First-principles data

Compound, Space group, Case, Method, Remark, Result
"gadolinium- and cerium-doped HfO2 in the nonpolar Pbcn o-phase (6.25% and 3.12% of cation sites, respectively) with a compensating oxygen deficiency of 1.56% of the O sites", -, "relaxed lattice parameters and positions (zero stress), one Hf29Gd2CeO63 SQS, no configurational averaging", r2SCAN+rVV10, not checked against measurements, pseudocubic short-axis length 4.990 Å; intermediate pseudocubic lattice constant 5.212 Å; longest pseudocubic lattice parameter 5.639 Å
Sn–N bond cleavage in Sn(OH)3-NHSn(OH)3 (a cluster model of an oxidized tin nitride surface) by HF2⁻ in aqueous solution, -, "3 extra explicit H2O, [etchant] = 1 M, incoming ligand coordinates to the metal first", ωB97M-V/SMD//B3LYP-D4, "this method missed its lab check; includes the metal's uptake of water; the metal may hold too few waters; forms with a further bridge, which can be much lower, were left out", electronic energy of the post-reaction complex with respect to the separated reactants -231.8 kJ mol⁻¹
the gas-phase reaction Ir(MeCp)(C2H4)2 → Ir(MeCp)(C2H4) + C2H4, -, -, a collision-limit estimate on r2SCAN-D4//PBE0-D3(BJ), not checked against measurements, upper bound on log10(k∞/s⁻¹) at 200 °C -3.5; upper bound on log10(k∞/s⁻¹) at 300 °C 0.4; upper bound on log10(k∞/s⁻¹) at 400 °C 3.1
ZnO, -, "boron incorporated on the zinc sublattice, +1 charge state, 1 × 10²⁰ defects per cm³, excluding scattering by free carriers, isotropic average", HSE06 (partly with r2SCAN force constants) + T-matrix and Boltzmann transport, the same calculation in r2SCAN missed its lab check on dopants that give free carriers; the defect's scattering is probably a little low, κL reduction at room temperature 26 %; extra thermal resistivity at room temperature 6.4 m K/kW
wurtzite-structure AlN with 16.7% of its cation sites occupied by In, -, "(0001) film, -2% biaxial strain, one Al40In8N48 SQS", r2SCAN+rVV10, not checked against measurements, "static relative permittivity εr normal to c at constant strain 8.08; low-frequency dielectric constant for E ∥ c, clamped cell 9.42"
chd adsorbed on Si-terminated TiSi(210) (axes b < c < a), -, "chd: 1,3-cyclohexadiene", rev-vdW-DF2, -, ΔZPE of adsorption 0.01 eV; q_Bader(ads) -1.02 e; adsorption-induced work function shift Δφ for a surface area of 0.97 nm² per adsorbate -0.61 eV; ω_max of the adsorbate (harmonic) 3082 cm-1
La-substituted anatase TiO2 with 2 La on the Ti sublattice and 1 vacancy on the O sublattice per 24 f.u., -, "zero-stress geometry, most favorable configuration found, SG Pmm2", r2SCAN+rVV10, not checked against measurements; the anatase cell is partly reconstructed; its symmetry isn't settled, average bond length dav of Ti 1.939 Å; min. Ti bond length 1.677 Å; ECoN(Ti) 5.7; maximum deviation of titanium from its ideal crystallographic position 0.36 Å; average bond length dav of La 2.515 Å; min. La bond length 2.179 Å
Ta(NMe2)5 adsorbed on bare NiAl(110), -, molecularly adsorbed at 1.08 per nm², r2SCAN+rVV10, this method missed its lab check, "energy of adsorption, negative when adsorption is favorable -1.00 eV"
diamond cubic silicon, Fd-3m, "Ge(Si)–V(Si) pair, μ_tot(q = 0) = 0 μB, μ_tot(q = -1) = 1 μB, q = -1 in a metastable atomic configuration", r2SCAN meta-GGA, "the spin is unsure; the carrier changes its orbital on the way; such barriers missed their lab check, and real ones can be far lower", "Marcus barrier for electron capture in charge state 0 0.03 eV; ΔEb for h⁺ capture (Marcus), initial charge state -1 0.29 eV"
"methylated amorphous SiO2 (a model of SiOCH), with 2.8 Si-CH3 and 1.4 OH per nm²", -, "reaction O-H* + SiHCl3 → O-SiHCl2* + HCl, 1.45 nm² cell, gas at 10 Pa", transition-state theory on r2SCAN+rVV10, not checked against measurements; one patch of a glass that a learned potential made; the slab may have a lower form, "Arrhenius desorption energy E_des of the gaseous product, T = 250 °C 0.15 eV; log10(A_des / s⁻¹) for the gaseous product at 250 °C 14.0; common logarithm of k_des in s⁻¹ for the volatile product at 250 °C 12.6"
Ir(111) with its terrace covered by 8.8 F per nm², -, "etch step *IrF3 + *F → IrF4(g) (the Ir is an adatom, and takes F from the terrace), 1.02 nm² supercell", r2SCAN+rVV10, -, "iridium-fluorine distance in the transition-state geometry, for the bond that forms 2.39 Å; r(Ir-F) at the TS, bond broken 2.77 Å; ν_imag of the transition state (lower bound) 119 cm-1"
"Ge–Ir pair (neutral atoms, isolated)", -, "lowest state found, referenced to the free atoms", scalar-relativistic r2SCAN, not checked against measurements, E_int at R = 0.35 Å 8489.5 eV; E_int at R = 0.4 Å 5791.3 eV; E_int at R = 0.45 Å 4082.3 eV; E_int at R = 0.5 Å 2929.0 eV; E_int at R = 0.6 Å 1530.3 eV; E_int at R = 0.7 Å 843.5 eV
β-silicon nitride, -, "C(N)–C(N) pair, charge -1, spin 1/2, on the N site with 3 Si at a mean 1.73 Å and the N site with 3 Si at a mean 1.73 Å, about C3h symmetry, nucleus: C with 3 Si at 1.78 Å, part of the defect and with the most spin, mean of 2 alike", r2SCAN on HSE06 geometries, this charge is never the stable one, integrated spin magnetization in the atom's Voronoi volume 0.407 electrons
H_i in a-InGaZnO4 (quench rate 3 K/ps), -, "mean across samples, EF at CBM, reservoir ½H2", HSE06 (relaxed in HSE06), a learned potential made the glass; not checked against measurements, "formation energy E^f[X^q] of the lowest-energy site, q = +1 -0.92 eV; minimum E_form over sites (q = -1, non-hydride structures omitted at q = -1) 0.77 eV"
"hydroxylated monoclinic HfO2(-111), with 2.3 terminal OH and 2.3 bridging OH per nm²", -, "O atom (in C9H24HfN3O3; bonded to 2 O, and to Hf of the surface) of the adsorbed product of the step O-Hf(NEtMe)3* + O3 → O-Hf(NEtMe)2(NMeCHMe-OOOH)* (earlier: Hf(NEtMe)4 binds at O-H and loses NEtMe as HNEtMe), coverage 0.76 per nm²", PBEsol ΔSCF on r2SCAN+rVV10 geometries, "not checked against measurements; the product may have lower forms; less sure, as electrons probably drifted into a level that the hole pulls down", core-level O 1s binding-energy shift (relative to O bonded to 2 O in gaseous O3) -6.80 eV
an isolated pair of neutral Ni and Xe atoms, -, "lowest electronic state found, relative to the separate atoms", scalar-relativistic PBE0, not checked against measurements, E_int at R = 0.7 Å 704.3 eV; E_int at R = 0.8 Å 427.3 eV; E_int at R = 0.9 Å 258.3 eV; E_int at R = 1 Å 157.3 eV; E_int at R = 1.1 Å 97.61 eV; E_int at R = 1.2 Å 61.63 eV
amorphous Al2O3 with 7.2 F atoms/nm², -, "surface Al atom (bonded to 3 O and F, and to Cl of the adsorbate; 1.4 Å below the adsorbate-free surface's top heavy atom) beside intact adsorbed BCl3, at a coverage of 0.90/nm²", HSE06 ΔSCF on r2SCAN+rVV10 geometries, "its lab check passed, but had no case like this; one small patch, and a learned potential made the glass; the surface is metastable, as it has a lower form; partly dissociated, with a bond stretched by over 18%; its calibration, in a metal, may not carry over; at best metastable, as a reacted form is lower; a bond of the surface opens", "Al 2p3/2 binding energy (referenced to the vacuum level of the adsorbate-free surface, calibrated to one measured line) 81.63 eV"
gas-phase ion-pair formation e⁻ + BCl2(dmp) → BCl2⁻ + dmp⁺ (rearranged) + e⁻, -, dmp: 3-dimethylaminopropyl, B2GP-PLYP-D3(BJ)//ωB97X-D3(BJ), not checked against measurements, minimum energy thermochemically required for the reaction at 0 K 9.03 eV
the gas-phase dissociation IrO2H2⁺ → IrO2H⁺ + H, -, -, ωB97M-V//ωB97X-D3(BJ), "not checked against measurements; unsure, as CCSD(T) disagrees", dissociation energy D_0 3.39 eV
clean W(110), -, "(cyclopentadienyl)tris(dimethylamido)hafnium adsorbed on a full inhibitor layer of octylphosphonic acid (bound by OctPO3H2 → PC8H18O3* + ½ H2; 5.4 per nm²), surface cell area 1.48 nm²", r2SCAN+rVV10, not checked against measurements, molecular adsorption energy (negative if bound) -0.57 eV
gas-phase reaction Y(OMe)3 + NH3 → Y(NH2)(OMe)2 + MeOH, -, -, CCSD(T)//PBE0-D3(BJ), not checked against measurements, ΔH_rxn at 298 K 78.7 kJ mol⁻¹
"SiMe3(OH) adsorbed on hydroxylated monoclinic ZrO2(-111), with 4.5 bridging OH per nm²", -, "coverage 0.75 per nm², reacted: split into SiC3H9O (on Zr) and H (on O), 1 O-H bond opened", rev-vdW-DF2//r2SCAN+rVV10, not checked against measurements; other products may be lower, "reactive chemisorption energy, gas-phase reference (negative = exothermic) -1.47 eV"
"substrate-free brookite-type TiO2 film ((001) orientation, 7 cation layers)", -, "indices based on a 9.2 × 5.4 × 5.1 Å unit cell, bare surfaces", r2SCAN+rVV10, not checked against measurements; the k-mesh can miss a band edge, "electron affinity from the bulk CBM, averaged over both surfaces 4.76 eV"
clean Mo(110), -, "inhibitor layer of 1-octanethiol (bound by OctSH → C8H17S* + ½ H2), supercell area 1.54 nm², surface density 0.7 molecules per nm²", r2SCAN+rVV10, -, mean S-Mo bond length to the surface 2.44 Å; mean Q_Bader of a molecule's largest adsorbed fragment -0.71 e; dipole moment change per cell with respect to the uninhibited surface (positive end outward = positive) 0.81 e Å